First-principles data

zincblende Ge0.5Si0.5 (F-43m), Ca at the Si position (Ca_{Si}), chemically ordered cell, 1E20 defects/cc, each of charge -2, Ca relaxes away from the substitutional site, carrier scattering of phonons omitted by PBEsol (partly with r2SCAN force constants) + T-matrix and Boltzmann transport (remark: the same calculation in r2SCAN missed its lab check on dopants that give free carriers; from a small supercell, whose images affect the defect strongly; the real, disordered material conducts heat much less well; rough, as an atom is too loosely held to be harmonic) → avg. phonon-defect scattering rate (ΔIFC only, f = 0.5 THz) 0.10 ns⁻¹, avg. phonon-defect scattering rate (ΔIFC only, f = 1 THz) 2.4 ns⁻¹, avg. phonon-defect scattering rate (ΔIFC only, f = 1.5 THz) 140 ns⁻¹, avg. phonon-defect scattering rate (ΔIFC only, f = 2 THz) 140 ns⁻¹, avg. phonon-defect scattering rate (ΔIFC only, f = 3 THz) 110 ns⁻¹, avg. phonon-defect scattering rate (ΔIFC only, f = 4 THz) 95 ns⁻¹
MgO (Fm-3m), Sn at the Mg position (Sn_{Mg}), defect conc. 1E20/cm³, charge 0 by HSE06 (partly with r2SCAN force constants) + T-matrix and Boltzmann transport (remark: the same calculation in r2SCAN missed its lab check) → avg. phonon-defect scattering rate (ΔIFC only, f = 2 THz) 0.30 ns⁻¹, avg. phonon-defect scattering rate (ΔIFC only, f = 3 THz) 2.0 ns⁻¹, avg. phonon-defect scattering rate (ΔIFC only, f = 4 THz) 9.7 ns⁻¹, avg. phonon-defect scattering rate (ΔIFC only, f = 6 THz) 160 ns⁻¹, avg. phonon-defect scattering rate (ΔIFC only, f = 8 THz) 150 ns⁻¹, avg. phonon-defect scattering rate (ΔIFC only, f = 12 THz) 170 ns⁻¹
4H-SiC (P63mc), V on Si's site, 4H polytype, quasi-cubic (k) Si site, charge +1, no free-carrier scattering, 1e20 defects/cm³ by PBEsol (partly with r2SCAN force constants) + T-matrix and Boltzmann transport (remark: the same calculation in r2SCAN missed its lab check on dopants that give free carriers; the defect's scattering is probably a little low; from a small supercell, whose images affect the defect strongly) → avg. phonon-defect scattering rate (ΔIFC only, f = 2 THz) 0.18 ns⁻¹, avg. phonon-defect scattering rate (ΔIFC only, f = 3 THz) 0.88 ns⁻¹, avg. phonon-defect scattering rate (ΔIFC only, f = 4 THz) 2.7 ns⁻¹, avg. phonon-defect scattering rate (ΔIFC only, f = 6 THz) 14 ns⁻¹, avg. phonon-defect scattering rate (ΔIFC only, f = 8 THz) 57 ns⁻¹, avg. phonon-defect scattering rate (ΔIFC only, f = 12 THz) 36 ns⁻¹
Ge-I, interstitial Mg (Mg_{i}), defect charge +2, concentration 1e20 cm⁻³, carrier-phonon scattering not included by HSE06 (partly with r2SCAN force constants) + T-matrix and Boltzmann transport (remark: the same calculation in r2SCAN missed its lab check on dopants that give free carriers) → avg. phonon-defect scattering rate (ΔIFC only, f = 0.5 THz) 0.0021 ns⁻¹, avg. phonon-defect scattering rate (ΔIFC only, f = 1 THz) 0.046 ns⁻¹, avg. phonon-defect scattering rate (ΔIFC only, f = 1.5 THz) 0.38 ns⁻¹, avg. phonon-defect scattering rate (ΔIFC only, f = 2 THz) 9.4 ns⁻¹, avg. phonon-defect scattering rate (ΔIFC only, f = 3 THz) 37 ns⁻¹, avg. phonon-defect scattering rate (ΔIFC only, f = 4 THz) 40 ns⁻¹
wurtzite AlN, Mo at the Al position (Mo_{Al}), defect charge +3, concentration 1e20 cm⁻³, carrier-phonon scattering not included by HSE06 (partly with r2SCAN force constants) + T-matrix and Boltzmann transport (remark: the same calculation in r2SCAN missed its lab check on dopants that give free carriers; the defect's scattering is probably a little low; from a small supercell, whose images affect the defect strongly) → avg. phonon-defect scattering rate (ΔIFC only, f = 2 THz) 0.42 ns⁻¹, avg. phonon-defect scattering rate (ΔIFC only, f = 3 THz) 2.1 ns⁻¹, avg. phonon-defect scattering rate (ΔIFC only, f = 4 THz) 6.2 ns⁻¹, avg. phonon-defect scattering rate (ΔIFC only, f = 6 THz) 32 ns⁻¹, avg. phonon-defect scattering rate (ΔIFC only, f = 8 THz) 110 ns⁻¹, avg. phonon-defect scattering rate (ΔIFC only, f = 12 THz) 160 ns⁻¹
rutile SnO2 (P4_2/mnm), C at the O position (C_{O}), 1×10²⁰ cm⁻³ defects in the +4 charge state, C displaced on relaxation into an interstitial–vacancy-like pair, without phonon–carrier scattering by HSE06 (partly with r2SCAN force constants) + T-matrix and Boltzmann transport (remark: the same calculation in r2SCAN missed its lab check on dopants that give free carriers; the defect's scattering is probably a little low; rough, as a distortion around the defect is nearly unstable) → avg. phonon-defect scattering rate (ΔIFC only, f = 1.5 THz) 36 ns⁻¹, avg. phonon-defect scattering rate (ΔIFC only, f = 2 THz) 220 ns⁻¹, avg. phonon-defect scattering rate (ΔIFC only, f = 3 THz) 230 ns⁻¹, avg. phonon-defect scattering rate (ΔIFC only, f = 4 THz) 170 ns⁻¹, avg. phonon-defect scattering rate (ΔIFC only, f = 6 THz) 200 ns⁻¹, avg. phonon-defect scattering rate (ΔIFC only, f = 8 THz) 190 ns⁻¹
β-Si3N4, Sn at the Si position (Sn_{Si}), defect conc. 1E20/cm³, charge 0 by r2SCAN + T-matrix and Boltzmann transport (remark: this method missed its lab check; this method makes the pure crystal's conductivity far too high) → avg. phonon-defect scattering rate (ΔIFC only, f = 2 THz) 0.43 ns⁻¹, avg. phonon-defect scattering rate (ΔIFC only, f = 3 THz) 6.0 ns⁻¹, avg. phonon-defect scattering rate (ΔIFC only, f = 4 THz) 10 ns⁻¹, avg. phonon-defect scattering rate (ΔIFC only, f = 6 THz) 85 ns⁻¹, avg. phonon-defect scattering rate (ΔIFC only, f = 8 THz) 130 ns⁻¹, avg. phonon-defect scattering rate (ΔIFC only, f = 12 THz) 97 ns⁻¹
zinc-blende AlP (F-43m), In on Al's site, neutral, 1e20 defects/cm³ by r2SCAN + T-matrix and Boltzmann transport (remark: this method missed its lab check) → avg. phonon-defect scattering rate (ΔIFC only, f = 1 THz) 0.0059 ns⁻¹, avg. phonon-defect scattering rate (ΔIFC only, f = 1.5 THz) 0.039 ns⁻¹, avg. phonon-defect scattering rate (ΔIFC only, f = 2 THz) 0.19 ns⁻¹, avg. phonon-defect scattering rate (ΔIFC only, f = 3 THz) 4.0 ns⁻¹, avg. phonon-defect scattering rate (ΔIFC only, f = 4 THz) 30 ns⁻¹, avg. phonon-defect scattering rate (ΔIFC only, f = 6 THz) 15 ns⁻¹
C (Fd-3m), substitutional Na impurity (Na_{C}), charge state +1, 2 unpaired electrons, free-carrier scattering neglected, defect concentration 1 × 10²⁰ cm⁻³ by HSE06 (partly with r2SCAN force constants) + T-matrix and Boltzmann transport (remark: the same calculation in r2SCAN missed its lab check on dopants that give free carriers; leaves out scattering by the defect's spin or reorientation; rough, as its spin state depends on the k-points) → avg. phonon-defect scattering rate (ΔIFC only, f = 4 THz) 2.1 ns⁻¹, avg. phonon-defect scattering rate (ΔIFC only, f = 6 THz) 30 ns⁻¹, avg. phonon-defect scattering rate (ΔIFC only, f = 8 THz) 700 ns⁻¹, avg. phonon-defect scattering rate (ΔIFC only, f = 12 THz) 67 ns⁻¹, avg. phonon-defect scattering rate (ΔIFC only, f = 16 THz) 140 ns⁻¹, avg. phonon-defect scattering rate (ΔIFC only, f = 24 THz) 130 ns⁻¹
monoclinic Ga2O3, Ni at the Ga position (Ni_{Ga}), octahedral Ga site, charge -1, 2 unpaired electrons, no free-carrier scattering, 1e20 defects/cm³ by PBEsol (partly with r2SCAN force constants) + T-matrix and Boltzmann transport (remark: the same calculation in r2SCAN missed its lab check on dopants that give free carriers; the defect's scattering is probably a little low; leaves out scattering by the defect's spin or reorientation; the longest shear waves are probably too slow) → avg. phonon-defect scattering rate (ΔIFC only, f = 1 THz) 0.063 ns⁻¹
wurtzite ZnO, interstitial Li (Li_{i}), defect charge +1, concentration 1e20 cm⁻³, carrier-phonon scattering not included by PBEsol (partly with r2SCAN force constants) + T-matrix and Boltzmann transport (remark: the same calculation in r2SCAN missed its lab check on dopants that give free carriers; the defect's scattering is probably a little low; the longest shear waves are probably too slow) → avg. phonon-defect scattering rate (ΔIFC only, f = 0.5 THz) 0.013 ns⁻¹, avg. phonon-defect scattering rate (ΔIFC only, f = 1 THz) 0.23 ns⁻¹
wurtzite GaN (P6_3mc), Zr at the Ga position (Zr_{Ga}), defect charge +1, concentration 1e20 cm⁻³, carrier-phonon scattering not included by r2SCAN + T-matrix and Boltzmann transport (remark: this method missed its lab check on dopants that give free carriers; the defect's scattering is probably a little low) → avg. phonon-defect scattering rate (ΔIFC only, f = 1 THz) 0.089 ns⁻¹, avg. phonon-defect scattering rate (ΔIFC only, f = 1.5 THz) 0.46 ns⁻¹, avg. phonon-defect scattering rate (ΔIFC only, f = 2 THz) 1.5 ns⁻¹, avg. phonon-defect scattering rate (ΔIFC only, f = 3 THz) 9.6 ns⁻¹, avg. phonon-defect scattering rate (ΔIFC only, f = 4 THz) 40 ns⁻¹, avg. phonon-defect scattering rate (ΔIFC only, f = 6 THz) 14 ns⁻¹
alpha-Al2O3, F at the O position (F_{O}), 1×10²⁰ cm⁻³ defects in the -1 charge state, F displaced on relaxation into an interstitial–vacancy-like pair, without phonon–carrier scattering by HSE06 (partly with r2SCAN force constants) + T-matrix and Boltzmann transport (remark: the same calculation in r2SCAN missed its lab check on dopants that give free carriers; the defect's scattering is probably a little low) → avg. phonon-defect scattering rate (ΔIFC only, f = 2 THz) 16 ns⁻¹, avg. phonon-defect scattering rate (ΔIFC only, f = 3 THz) 340 ns⁻¹, avg. phonon-defect scattering rate (ΔIFC only, f = 4 THz) 91 ns⁻¹, avg. phonon-defect scattering rate (ΔIFC only, f = 6 THz) 180 ns⁻¹, avg. phonon-defect scattering rate (ΔIFC only, f = 8 THz) 150 ns⁻¹, avg. phonon-defect scattering rate (ΔIFC only, f = 12 THz) 170 ns⁻¹
ZB GaAs, Nb at the Ga position (Nb_{Ga}), charge state 0, 2 unpaired spins, defect concentration 1e20 cm⁻³ by r2SCAN + T-matrix and Boltzmann transport (remark: this method missed its lab check; leaves out scattering by the defect's spin or reorientation) → avg. phonon-defect scattering rate (ΔIFC only, f = 0.5 THz) 0.026 ns⁻¹, avg. phonon-defect scattering rate (ΔIFC only, f = 1 THz) 0.52 ns⁻¹, avg. phonon-defect scattering rate (ΔIFC only, f = 1.5 THz) 4.1 ns⁻¹, avg. phonon-defect scattering rate (ΔIFC only, f = 2 THz) 28 ns⁻¹, avg. phonon-defect scattering rate (ΔIFC only, f = 3 THz) 22 ns⁻¹, avg. phonon-defect scattering rate (ΔIFC only, f = 4 THz) 2.3 ns⁻¹
ZnInGaO4 (R3m), interstitial H, ordered model, charge +1, no free-carrier scattering, 1e20 defects/cm³ by HSE06 (partly with r2SCAN force constants) + T-matrix and Boltzmann transport (remark: the same calculation in r2SCAN missed its lab check on dopants that give free carriers; the defect's scattering is probably a little low; the real, disordered material conducts heat much less well; rough, as an atom is too loosely held to be harmonic) → avg. phonon-defect scattering rate (ΔIFC only, f = 0.5 THz) 0.074 ns⁻¹, avg. phonon-defect scattering rate (ΔIFC only, f = 1 THz) 1.1 ns⁻¹, avg. phonon-defect scattering rate (ΔIFC only, f = 1.5 THz) 8.5 ns⁻¹, avg. phonon-defect scattering rate (ΔIFC only, f = 2 THz) 39 ns⁻¹, avg. phonon-defect scattering rate (ΔIFC only, f = 3 THz) 71 ns⁻¹, avg. phonon-defect scattering rate (ΔIFC only, f = 4 THz) 63 ns⁻¹
zinc-blende AlAs (F-43m), interstitial B, charge +1, no free-carrier scattering, 1e20 defects/cm³ by HSE06 (partly with r2SCAN force constants) + T-matrix and Boltzmann transport (remark: the same calculation in r2SCAN missed its lab check on dopants that give free carriers; the defect's scattering is probably a little low; from a small supercell, whose images affect the defect strongly) → avg. phonon-defect scattering rate (ΔIFC only, f = 0.5 THz) 0.060 ns⁻¹, avg. phonon-defect scattering rate (ΔIFC only, f = 1 THz) 1.5 ns⁻¹, avg. phonon-defect scattering rate (ΔIFC only, f = 1.5 THz) 23 ns⁻¹, avg. phonon-defect scattering rate (ΔIFC only, f = 2 THz) 180 ns⁻¹, avg. phonon-defect scattering rate (ΔIFC only, f = 3 THz) 66 ns⁻¹, avg. phonon-defect scattering rate (ΔIFC only, f = 4 THz) 57 ns⁻¹